Simulation summary

Crystal & Case & Method & Remark & Mean optical dielectric constant \\
\hline
tetragonal (P42/nmc) ZrO2 with Al on 6.25% of the cation sites and compensating vacancies on 1.56% of the O sites & clamped to the polar phase's (111) plane at -3% biaxial strain, in its own lowest orientation, one quasi-random Zr30Al2O63 cell & r²SCAN+rVV10 & not checked against measurements; the tetragonal cell is distorted, and is tetragonal only on average & 4.92 \\
Pca21-phase ZrO2 doped with 6.25% Al and 6.25% Sc (cation-site basis) and containing 3.12% compensating O vacancies (O-site basis) & σ = 0, single SQS configuration, Zr28Al2Sc2O62 & r²SCAN+rVV10 & not checked against measurements; a more distorted form of the stress-free polar phase is lower & 4.86 \\
polar Pca2₁ phase of HfO2 with 12.5 cat.% Bi and compensating vacancies on 3.12% of O sites & σ = 0, single SQS configuration, Hf28Bi4O62 & r²SCAN+rVV10 & not checked against measurements & 4.92 \\
tetragonal (P42/nmc) ZrO2 with Si on 6.25% of the cation sites and Sn on 6.25% of the cation sites & stress-free, one quasi-random Zr28Si2Sn2O64 cell & r²SCAN+rVV10 & not checked against measurements; the tetragonal cell is distorted, and is tetragonal only on average; the cell is held, and may deform if free & 4.91 \\
tetragonal (P42/nmc) ZrO2 with Gd on 6.25% of the cation sites and compensating vacancies on 1.56% of the O sites & clamped to the polar phase's (111) plane at -2% biaxial strain, in its own lowest orientation, one quasi-random Zr30Gd2O63 cell & r²SCAN+rVV10 & not checked against measurements & 5.03 \\
t-HfO2:La (P42/nmc) with 6.25% La on the cation sublattice and 1.56% charge-compensating V_O on the O sublattice & epitaxially strained to the (001) plane of the polar phase at -2% biaxial strain, in its own lowest-energy orientation, single Hf30La2O63 SQS & GGA-PBEsol & not checked against measurements; the tetragonal cell is distorted, and is tetragonal only on average & 5.11 \\
tetragonal-phase Hf0.5Zr0.5O2 with space group P42/nmc & epitaxially strained to the (101) plane of the polar phase at -2% biaxial strain, in its own lowest-energy orientation, single Hf16Zr16O64 SQS & LDA & not checked against measurements & 5.41 \\
O-deficient, Sr-doped monoclinic ZrO2 (P21/c), 3.12% of cation sites holding Sr and 1.56% of O sites empty for charge neutrality & σ = 0, single SQS configuration, Zr31SrO63 & r²SCAN & not checked against measurements & 4.79 \\
tetragonal (P42/nmc) HfO2 with Ba on 3.12% of the cation sites and compensating vacancies on 1.56% of the O sites & stress-free, one quasi-random Hf31BaO63 cell & LDA & not checked against measurements; the tetragonal cell is distorted, and is tetragonal only on average & 5.17 \\
HfO2:In,Ta (3.12 and 3.12 cat%, respectively) in the monoclinic P21/c phase & σ = 0, single SQS configuration, Hf30InTaO64 & LDA & not checked against measurements & 5.01 \\
(Y, Ta)-codoped t-Hf0.5Zr0.5O2 (P42/nmc) with dopants on 6.25% and 6.25% of cation sites, respectively & σ = 0, single SQS configuration, Hf14Zr14Y2Ta2O64 & GGA-PBEsol & not checked against measurements & 5.36 \\
Hf0.5Zr0.5O2:Ga,Ta (6.25 and 6.25 cat%, respectively) in the monoclinic P21/c phase & σ = 0, single SQS configuration, Hf14Zr14Ga2Ta2O64 & GGA-PBEsol & not checked against measurements & 5.17 \\
o-HfO2 (Pca21) with Ce on 12.5% of cation sites in a clustered arrangement & Hf28Ce4O64 supercell, cell shape and volume relaxed to zero stress & r²SCAN+rVV10 & not checked against measurements & 5.02 \\
oxygen-deficient tetragonal HfO2 (P42/nmc), 6.25% of O sites vacant with no charge compensation & Hf32O60 supercell, cell shape and volume relaxed to zero stress & LDA & not checked against measurements; the tetragonal cell is distorted, and is tetragonal only on average; the gap is narrow, which makes responses unsure & 7.05 \\
Ga,F-codoped t-ZrO2 (P42/nmc) with 6.25% Ga on the cation sublattice and 3.12% F on the anion sublattice & σ = 0, single SQS configuration, Zr30Ga2O62F2 & r²SCAN & not checked against measurements & 4.89 \\
t-Hf0.5Zr0.5O2:Sc (P42/nmc) with 6.25% Sc on the cation sublattice and 1.56% charge-compensating V_O on the O sublattice & σ = 0, single SQS configuration, Hf15Zr15Sc2O63 & r²SCAN+rVV10 & not checked against measurements & 4.91 \\